With r²SCAN, we obtain for PrNiGa (P4/nmm) a density of 7.25 g/cm³, an energy above competing phases of 22 meV/atom and a states at Fermi level of 0.69 per eV per atom.